First-principles data

- Pb2NiMoO6 [Fm-3m, cubic]: r2SCAN+rVV10 largest local moment 1.65 μB, Js 0.00 T, energy of the lowest non-ferromagnetic order relative to the ferromagnetic state -33 meV per magnetic atom
- CrVO(PO4) [C2/c, monoclinic]: r2SCAN+U formation energy with respect to competing phases -7 meV atom⁻¹
- Cs2BaI4 [I-42d]: r2SCAN V/N 48.7 A^3/atom
- MgRuSe2 [P-3m1]: r2SCAN+rVV10 density 6.44 g/cm3, formation energy with respect to competing phases 231 meV atom⁻¹, cohesive energy 4.19 eV atom⁻¹
- BaCaTiO4 [I-4, tetragonal]: HSE06 calculated E_gap 5.90 eV
- RbCoF4 [Aem2]: r2SCAN+U calculated E_gap 2.66 eV
- NaOH [Cmcm, orthorhombic]: r2SCAN+rVV10 shear elastic modulus 29 GPa, E-modulus 72 GPa
- TlCu(CO3)(OH) [P63/m, hexagonal]: r2SCAN+rVV10 calculated E_gap 1.54 eV
- SrRuO3 [I4/mmm, tetragonal]: r2SCAN ΔHf -2.04 eV atom⁻¹
- Ti2O2F [C2/c]: r2SCAN density 4.38 g/cm3, cohesive energy 6.17 eV atom⁻¹, electronic density of states at the Fermi level N(EF) 0.162 per eV per atom
- RbPbF3 [R3c, rhombohedral]: r2SCAN+rVV10 density 5.84 g/cm3, formation energy with respect to competing phases 24 meV atom⁻¹, cohesive energy 4.03 eV atom⁻¹
- YPaBr8 [P2/c, monoclinic]: HSE06 calculated E_gap 3.37 eV
- Cs2Tl2IrO4 [C2/m]: r2SCAN+rVV10 calculated E_gap 0.89 eV
- AgFe2OCl5 [Cm, monoclinic]: r2SCAN+U+rVV10 V/N 20.9 A^3/atom
- Li6NH3 [C2/c, monoclinic]: PBE V/N 10.6 A^3/atom
- NiV2N2 [I4/mmm, tetragonal]: r2SCAN density 6.56 g/cm3, formation energy with respect to competing phases 175 meV atom⁻¹, cohesive energy 5.62 eV atom⁻¹, electronic density of states at the Fermi level N(EF) 0.49 per eV per atom